Computed values

crystal; space group; case; functional; remark; result
MgHgZn2Te4; P3m1; -; GGA-PBEsol; -; volume per atom 30.8 Å^3/atom
Al2VHf; No. 139; -; r2SCAN meta-GGA; -; "ρ 7.191 g/cm3; avg. NN distance r_NN 2.830 Å; a-axis lattice constant 4.002 Å; lattice parameter c 8.172 Å; ⟨d_NN⟩ (Hf site, 12-fold coordination) 2.850 Å"
TaTiBa2O6; No. 123; -; GGA-PBEsol; -; "near-Fermi-level density of states (DOS, window half-width ≈ 0.2 eV) 0.211 states/eV per atom; G_VRH 110.5 GPa; Young's modulus (Voigt–Reuss–Hill average) 276.0 GPa; elastic constant C11 359.1 GPa; elastic constant C12 103.2 GPa; elastic constant C13 98.96 GPa"
Au2MoMg; No. 123; on the lattice of MgMoIr2; r2SCAN meta-GGA; -; "near-Fermi-level density of states (DOS, window half-width ≈ 0.2 eV) 0.399 states/eV per atom; average electron speed at the Fermi level 5.861 10⁵ m/s; polarization-averaged intraband plasma energy 6.042 eV; Drude plasma frequency for light polarized in the basal plane 6.929 eV; product of resistivity and electron mean free path, averaged over directions 10.99 10⁻¹⁶ Ω m²; (ρλ)_ab 8.543 10⁻¹⁶ Ω m²"
In4P3Te; Pm-3m; -; HSE06 hybrid DFT; -; calculated energy gap 0.00 eV
ZnRh2Ir; No. 139; -; GGA-PBEsol; -; compression modulus 267 GPa
BiMgCa; No. 139; -; GGA-PBEsol; -; volume per atom 27.6 Å^3/atom
MnTa; No. 221; -; DFT-LDA; without LO-TO splitting; highest optical phonon frequency at Γ 229 cm-1
Pt2Mo-type Ni2Mo; -; -; r²SCAN-L; -; "near-Fermi-level density of states (DOS, window half-width ≈ 0.2 eV) 0.735 states/eV per atom; average electron speed at the Fermi level 3.775 10⁵ m/s"
TiNb3CN2; No. 44; -; PET-MAD-S 1.6 (machine-learned potential); -; heat of formation -1.11 eV atom⁻¹
Ga2InBP4; No. 160; -; HISS; -; calculated energy gap 1.31 eV
Ca2SbBr; No. 123; -; SOGGA; without LO-TO splitting; highest optical phonon frequency at Γ 207 cm-1